Simulation summary

With r2SCAN, we obtain for La5FeAg2 in Pbam an average DOS within approximately ±0.4 eV of the Fermi level of 1.087 states/eV per atom.

Calculations on Fe5B2Ga in #140 with MVS yield an average DOS within approximately ±0.4 eV of the Fermi level of 0.432 states/eV per atom, a spin polarisation near the Fermi level of -33.77 % and a maximum site-projected spin moment of 2.671 μB.

Calculations on γ-Nb4N3 with optB88-vdW yield an average DOS within approximately ±0.4 eV of the Fermi level of 0.409 states/eV per atom.

With HSE06+D3(BJ), we obtain for 6R-tantalum(IV) sulfide an average DOS within approximately ±0.4 eV of the Fermi level of 0.404 states/eV per atom.

Calculations on Sn2CuNiPd4 in #47 with LDA yield an average DOS within approximately ±0.4 eV of the Fermi level of 0.407 states/eV per atom.

With BEEF-vdW, we obtain for FeGdSi in #129 an average DOS within approximately ±0.4 eV of the Fermi level of 0.892 states/eV per atom, a spin polarisation near the Fermi level of -7.11 % and a maximum site-projected spin moment of 6.865 μB.

With MS-PBEl, we obtain for the point defect Pb_Ta in 211 MAX phase AlTa2C (site fraction 1/16) an average DOS within approximately ±0.4 eV of the Fermi level of 0.339 states/eV per atom.

With HSE06, we obtain for TiCoGe in Cmc21 an average DOS within approximately ±0.4 eV of the Fermi level of 0.590 states/eV per atom.